Computed values

We ran PBEsol on Hf2Ti2CrC5 (R-3m) (under biaxial strain of +2% in the (0001) plane) and found that its E_strain is 14.09 meV/atom and its mean in-plane stress σ_∥ (positive = tensile) is 10.54 GPa.
When zinc-blende GaN (uniaxial [111] strain of +1%) is calculated with PBEsol, the E_strain is 1.238 meV/atom and the uniaxial normal stress (compression negative) is 3.608 GPa.
We ran CHGNet 0.3.0 (machine-learned potential) on In6WO12 (R-3) (+2% uniaxial strain along [11-20], other dimensions held) and found that its E_strain is 2.877 meV/atom and its uniaxial normal stress (compression negative) is 3.584 GPa.
We ran PBE+D3(BJ) on AlCu2InO4 (P-3m1) (under biaxial strain of -0.8% in the (0001) plane) and found that its E_strain is 1.073 meV/atom and its mean in-plane stress σ_∥ (positive = tensile) is -1.798 GPa.
When LaY (P-6m2) (+3.6% biaxial strain in the (0001) plane, other dimensions held) is calculated with PET-OMAD-S (machine-learned potential), the E_strain is 17.50 meV/atom and the mean in-plane stress σ_∥ (positive = tensile) is 2.272 GPa.
We ran CHGNet 0.3.0 (machine-learned potential) on YBaCuFeO5 (P4mm) (-2.4% biaxial strain in the (001) plane) and found that its E_strain is 12.48 meV/atom and its mean in-plane stress σ_∥ (positive = tensile) is -6.309 GPa.
We ran SevenNet-0 (machine-learned potential) on Hf2ZrTiN4 (R3m) (uniaxial [11-20] strain of +1.5%) and found that its E_strain is 1.786 meV/atom and its uniaxial normal stress (compression negative) is 3.431 GPa.
When w-BN (P6_3mc) (uniaxial [11-20] strain of -2%) is calculated with PET-OMAD-S (machine-learned potential), the E_strain is 6.433 meV/atom and the uniaxial normal stress (compression negative) is -17.70 GPa.
When TaNbC (P3m1) (+4.5% biaxial strain in the (10-10) plane) is calculated with PBEsol, the E_strain is 70.67 meV/atom and the mean in-plane stress σ_∥ (positive = tensile) is 17.54 GPa.
When BaSrHf2O6 (Imm2) (shear strain of +3.38% between the [100] and [010] directions) is calculated with PBEsol, the E_strain is 4.316 meV/atom and the shear stress is 2.939 GPa.
When WMoSSe3 (P3m1) (uniaxial [11-20] strain of -0.8%) is calculated with GFN1-xTB (tight binding), the E_strain is 0.584 meV/atom and the uniaxial normal stress (compression negative) is -1.263 GPa.
When ordered Ge0.75Si0.25 (P3m1) (uniaxial strain ∥ [1-100]: +2.4%, transverse dimensions constant) is calculated with Tersoff (force field), the E_strain is 6.191 meV/atom and the uniaxial normal stress (compression negative) is 3.712 GPa.
We ran PBEsol on Zn8S7Te (P3m1) (+2.4% uniaxial strain along [11-20]) and found that its E_strain is 3.008 meV/atom and its uniaxial normal stress (compression negative) is 2.061 GPa.
When Sc2AgCuCl8 (P-4) (under biaxial strain of +4.5% in the (110) plane) is calculated with PBEsol, the E_strain is 3.553 meV/atom and the mean in-plane stress σ_∥ (positive = tensile) is 0.523 GPa.
When CsReN2F2 (C2/c) (uniaxial strain ∥ [100]: +2%, transverse dimensions constant) is calculated with PET-OMat-S+D3(BJ) (machine-learned potential), the E_strain is 1.172 meV/atom and the uniaxial normal stress (compression negative) is 0.926 GPa.
When β-GaS (+1.6% (0001) biaxial strain, out-of-plane dimension fixed) is calculated with PBE+D3(BJ), the E_strain is 4.133 meV/atom and the mean in-plane stress σ_∥ (positive = tensile) is 2.108 GPa.
We ran GFN1-xTB (tight binding) on GaAl2As3 (P3m1) (uniaxial strain ∥ [1-100]: +1.6%, transverse dimensions constant) and found that its E_strain is 1.875 meV/atom and its uniaxial normal stress (compression negative) is 1.655 GPa.
When ordered Cd0.5Zn0.5S (R3m) (under biaxial strain of -1% in the (0001) plane) is calculated with optB88-vdW, the E_strain is 1.277 meV/atom and the mean in-plane stress σ_∥ (positive = tensile) is -0.937 GPa.
We ran SevenNet-0 (machine-learned potential) on ThOs2Si2 (I4/mmm) (-1.5% uniaxial strain along [001]) and found that its E_strain is 1.694 meV/atom and its uniaxial normal stress (compression negative) is -2.041 GPa.
We ran PBEsol on NbP (I4_1md) (under biaxial strain of +1% in the (001) plane) and found that its E_strain is 3.769 meV/atom and its mean in-plane stress σ_∥ (positive = tensile) is 4.051 GPa.
We ran PBE on Sn5STe4 (I4/mmm) (-1.5% uniaxial strain along [001]) and found that its E_strain is 2.526 meV/atom and its uniaxial normal stress (compression negative) is -1.769 GPa.
We ran r2SCAN+D4 on trigonal Te (P3_121) (under biaxial strain of -1% in the (0001) plane) and found that its E_strain is 0.606 meV/atom and its mean in-plane stress σ_∥ (positive = tensile) is -0.259 GPa.
We ran PBEsol on LaNi3 (R-3m) (+1% uniaxial strain along [1-100]) and found that its E_strain is 0.511 meV/atom and its uniaxial normal stress (compression negative) is 1.123 GPa.
When M'-YTaO4 (uniaxial [010] strain of -0.5%) is calculated with PBE, the E_strain is 0.159 meV/atom and the uniaxial normal stress (compression negative) is -0.549 GPa.